Calculated properties

## MoS2, sheet, two layers, turned 180°, S over a hollow
HSE results
computed direct gap Eg,dir: 2.382 eV